Calculated properties

Calculations on the reaction N-H* + Ti(OEt)4 → N-Ti(OEt)3* + EtOH (first ligand exchange) on β-Si$_3$N$_4$(0001) with respective NH$_2$ and NH surface densities of 6.0 and 6.0 nm⁻² (1.50 nm² cell) with r2SCAN+rVV10 yield a d(Ti–N) of the new bond in the product of 1.90 Å.